Calculated properties

At the optPBE-vdW level, Ta4CdC2P [Amm2] shows a density of electronic states g(E) within roughly 0.4 eV on either side of the Fermi level of 0.314 states/eV per atom.
At the r2SCAN+SOC level, the neutral tin self-interstitial (Sn_i) in ordered Sn0.5Ge0.4375Si0.0625 [P3m1] (supercell size: 48 atoms) shows a density of electronic states g(E) within roughly 0.4 eV on either side of the Fermi level of 0.153 states/eV per atom.